Calculated properties

DD-RSH-CAM, with the vacuum from r2SCAN+rVV10 predicts that the (100) surface of BaSnI4 [C2/m] has a DD-RSH-CAM ionization potential of the most stable surface of 6.59 eV and a DD-RSH-CAM electron affinity of 3.35 eV.